First-principles data

a Pca2_1 ZrO2 (011) slab in vacuum (7 cation layers) (polar axis: c, adsorbates: none) was studied in r2SCAN+rVV10 (remark: not checked against measurements; it may have no barrier to the lower form; only metastable), where its mean cation Bader charge in cation layer 1 (counted from the polarization's positive face) equals 2.60 e, its mean cation Bader charge in cation layer 2 (counted from the polarization's positive face) equals 2.67 e, its mean cation Bader charge in cation layer 3 (counted from the polarization's positive face) equals 2.67 e, its mean cation Bader charge in cation layer 4 (counted from the polarization's positive face) equals 2.68 e, its mean cation Bader charge in cation layer 5 (counted from the polarization's positive face) equals 2.68 e and its mean cation Bader charge in cation layer 6 (counted from the polarization's positive face) equals 2.66 e.
a free-standing (001) film of 6 cation layers cut from tetragonal (P42/nmc) HfO2 (indexed on a 3.6 × 3.6 × 5.2 Å cell, bare) was studied in r2SCAN+rVV10 (remark: not checked against measurements), where its mean cation Bader charge in cation layer 1 (counted from the surface, mean of both faces) equals 2.59 e, its mean cation Bader charge in cation layer 2 (counted from the surface, mean of both faces) equals 2.65 e and its mean cation Bader charge in cation layer 3 (counted from the surface, mean of both faces) equals 2.66 e.
a Pca2_1 Hf0.5Zr0.5O2 (101) slab in vacuum (8 cation layers) ([001] polar axis, layer-by-layer Hf/Zr ordering, biaxial strain ε = +3%, adsorbate-free) was studied in r2SCAN+rVV10 (remark: not checked against measurements; it may have no barrier to the lower form; only metastable), where its mean cation Bader charge in cation layer 1 (counted from the polarization's positive face) equals 2.56 e, its mean cation Bader charge in cation layer 2 (counted from the polarization's positive face) equals 2.65 e, its mean cation Bader charge in cation layer 3 (counted from the polarization's positive face) equals 2.66 e, its mean cation Bader charge in cation layer 4 (counted from the polarization's positive face) equals 2.67 e, its mean cation Bader charge in cation layer 5 (counted from the polarization's positive face) equals 2.67 e and its mean cation Bader charge in cation layer 6 (counted from the polarization's positive face) equals 2.68 e.
a free-standing (100) film of 6 cation layers cut from brookite (Pbca) TiO2 (indexed on a 9.2 × 5.4 × 5.1 Å cell, with 1 H2O taken up on each face per 28 Å² cell) was studied in r2SCAN+rVV10 (remark: not checked against measurements), where its mean cation Bader charge in cation layer 1 (counted from the surface, mean of both faces) equals 2.27 e, its mean cation Bader charge in cation layer 2 (counted from the surface, mean of both faces) equals 2.35 e and its mean cation Bader charge in cation layer 3 (counted from the surface, mean of both faces) equals 2.35 e.
a (-201) slab in vacuum with 10 cation layers cleaved from bulk θ-Al2O3 (space group C2/m) (pristine surface, indexed using lattice parameters 11.8, 2.9 and 5.6 Å) was studied in r2SCAN+rVV10 (remark: not checked against measurements), where its mean cation Bader charge in cation layer 1 (counted from the surface, mean of both faces) equals 2.49 e, its mean cation Bader charge in cation layer 2 (counted from the surface, mean of both faces) equals 2.50 e, its mean cation Bader charge in cation layer 3 (counted from the surface, mean of both faces) equals 2.50 e, its mean cation Bader charge in cation layer 4 (counted from the surface, mean of both faces) equals 2.50 e and its mean cation Bader charge in cation layer 5 (counted from the surface, mean of both faces) equals 2.50 e.
Within r2SCAN+rVV10, a (11-20) slab in vacuum with 8 cation layers cleaved from bulk wurtzite AlN (space group P6_3mc) (unpassivated) (remark: not checked against measurements) is found to have a mean cation Bader charge in cation layer 1 (counted from the surface, mean of both faces) of 2.35 e, a mean cation Bader charge in cation layer 2 (counted from the surface, mean of both faces) of 2.42 e, a mean cation Bader charge in cation layer 3 (counted from the surface, mean of both faces) of 2.41 e and a mean cation Bader charge in cation layer 4 (counted from the surface, mean of both faces) of 2.42 e.